one NO molecule on free-standing nanoporous graphene (one C6 ring removed, 6 pore-edge C atoms replaced by O), TS geometry for crossing the membrane by r2SCAN+rVV10 -> largest harmonic wavenumber from the guest-only partial Hessian (sheet frozen) 1962 1/cm, harmonic vib. freq. of the guest (2nd highest, frozen host) 197 1/cm, harmonic frequency of the adsorbate's 3rd highest mode (substrate held fixed) 173 1/cm, harmonic vibrational wavenumber ν̃ of the guest, 4th highest mode, host atoms frozen 109 1/cm, harmonic vibrational wavenumber ν̃ of the guest, 5th highest mode, host atoms frozen 102 1/cm